Computed values

DFT-r2SCAN run on TlPb₂Se₂Cl in I4/mmm finished: high-frequency dielectric constant ε∞ = 10.43, wavenumber of the lowest optical phonon at the Γ point = -6 cm-1, ω_max(Γ) with LO–TO splitting = 164 cm-1
DFT-r2SCAN run on KBP₂O₇ in P1̄ finished: high-frequency dielectric constant ε∞ = 2.21
DFT-r2SCAN run on Sc₂Se₃ in C2/m finished: high-frequency dielectric constant ε∞ = 8.46, minimum optical vibrational frequency = 98 cm-1, ω_max(Γ) with LO–TO splitting = 312 cm-1, maximum principal refractive index n_max = 2.95, largest principal component of the Born dynamical charge on scandium = 6.83 e
DFT-r2SCAN run on RbLiSnO₂ in C2/m finished: high-frequency dielectric constant ε∞ = 3.64, minimum optical vibrational frequency = 41 cm-1, ω_max(Γ) with LO–TO splitting = 706 cm-1, Li vibrational wavenumber (in phase with its own images) = 484 cm-1